Computed values

## SrZnZr7O16 (P1)
r²SCAN0, of the electrons alone, at long wavelengths results
n: 2.005
refractive index anisotropy (Δn): 0.045

## ordered Hf0.75Zr0.25O2 (No. 2)
r²SCAN, of the electrons alone, at long wavelengths results
n: 2.149
refractive index anisotropy (Δn): 0.086

## Na3Sr2TaO6 (sodium strontium tantalum oxide) (No. 12)
r²SCAN, of the electrons alone, at long wavelengths results
n: 1.811
refractive index anisotropy (Δn): 0.137

## ZrSnO4 (zirconium tin oxide) (No. 65)
r²SCAN, of the electrons alone, at long wavelengths results
n: 2.078
refractive index anisotropy (Δn): 0.148

## MgMnO3 (R-3)
HSE06, on the structure from r²SCAN+U, of the electrons alone, at long wavelengths results
n: 2.229
refractive index anisotropy (Δn): 0.328

## orthorhombic LaYO3
HSE06, of the electrons alone, at long wavelengths results
n: 2.000
refractive index anisotropy (Δn): 0.057

## ordered Mg0.25Hg0.25Zn0.5Se (No. 121)
r²SCAN, of the electrons alone, at long wavelengths results
n: 2.549
refractive index anisotropy (Δn): 0.012

## thortveitite-type Sc2Ge2O7
r²SCAN, of the electrons alone, at long wavelengths results
n: 1.891
refractive index anisotropy (Δn): 0.052
lab value: refractive index 1.847

## Sc3Ga5O12 (scandium gallium oxide) (No. 230)
HSE06, of the electrons alone, at long wavelengths results
n: 1.976
refractive index anisotropy (Δn): 0.000

## Sr3GeO (Pnma)
r²SCAN, of the electrons alone, at long wavelengths results
n: 3.351
refractive index anisotropy (Δn): 0.014

## PbMg7Hg8O16 (lead magnesium mercury oxide) (No. 12)
r²SCANh, of the electrons alone, at long wavelengths results
n: 2.200
refractive index anisotropy (Δn): 0.266

## olivine-type CaYGaO4 (No. 62)
HSE06, of the electrons alone, at long wavelengths results
n: 1.802
refractive index anisotropy (Δn): 0.005